Simulation summary

With TASK, we obtain for Hf substituting for Ta in Ba4Ta2O9 (P63/m) (1 in 4) a theoretical widest gap near the Fermi level of 5.453 eV and a theoretical gap between filled and empty levels of 0.016 eV.